At the r2SCAN level, ordered Sc$_{0.625}$Al$_{0.375}$N (R-3m) (at a pressure of 8 GPa) shows a ΔV/V of -3.196 %. At the PBEsol level, LiLaMo$_2$O$_8$ (I-4) (at a pressure of 8 GPa) shows a ΔV/V of -9.042 %. According to r2SCAN, hcp Mg (at a pressure of 1.5 GPa) has a ΔV/V of -3.422 %. According to r2SCAN, LiCuCl$_2$ (R-3m) (at a pressure of 6 GPa) has a ΔV/V of -9.576 %. According to LDA, Co$_2$NiGe$_6$ (P-3m1) (at a pressure of 6 GPa) has a ΔV/V of -3.705 %. According to PBE, ordered Ge$_{0.25}$Si$_{0.75}$O$_2$ (P-4m2) (at a pressure of 3 GPa) has a ΔV/V of -2.098 %. According to PBEsol, Sc$_{12}$MnCoTe$_4$ (P-62m) (at a pressure of 6 GPa) has a ΔV/V of -6.466 %. According to r2SCAN, TaNbN2 (P3m1) (at 10 GPa) has a ΔV/V of -3.807 %. According to PBEsol, hcp Hf (P6$_3$/mmc) (at a pressure of 3 GPa) has a ΔV/V of -2.470 %. At the PBE level, ZrSnSe$_4$ (P-4m2) (at a pressure of 2 GPa) shows a ΔV/V of -3.405 %. At the PBE+D3(BJ) level, WSTe (R3m) (at a pressure of 4 GPa) shows a ΔV/V of -5.584 %. At the PBE+D3(BJ) level, trigonal Te (P3221) (at 0.5 GPa) shows a ΔV/V of -1.392 %. According to PBE, InGaO$_3$ (I4/mcm) (at a pressure of 12 GPa) has a ΔV/V of -7.025 %. At the PBE level, ordered Ge$_{0.25}$Si$_{0.75}$ (R3m) (at a pressure of 1 GPa) shows a ΔV/V of -1.185 %. According to PBEsol, AlVGe$_2$ (R3m) (at a pressure of 10 GPa) has a ΔV/V of -9.975 %. According to rev-vdW-DF2, CdSnO2 (P4/nmm) (at 2 GPa) has a ΔV/V of -4.930 %. According to PBEsol, In4GaAl2P7 (R3m) (at 0.5 GPa) has a ΔV/V of -0.663 %. According to PBE, Na$_2$PtO$_6$ (R-3) (at a pressure of 6 GPa) has a ΔV/V of -7.827 %. According to PBEsol, ordered ZnS$_{0.6}$Se$_{0.4}$ (R3m) (at a pressure of 2 GPa) has a ΔV/V of -2.568 %. At the PBEsol level, Li$_2$SrSnS$_4$ (I-42m) (at a pressure of 1 GPa) shows a ΔV/V of -2.320 %. According to PBE, FePt$_2$Ni (P4/mmm) (at a pressure of 4.5 GPa) has a ΔV/V of -2.002 %. At the PBE level, Ni$_8$In$_3$Bi (P-6m2) (at a pressure of 6 GPa) shows a ΔV/V of -4.110 %. According to PBEsol, MgSnN2 (P3m1) (at 20 GPa) has a ΔV/V of -11.72 %. According to PBEsol, CuPt-ordered InAlP2 (R3m) (at 1 GPa) has a ΔV/V of -1.271 %.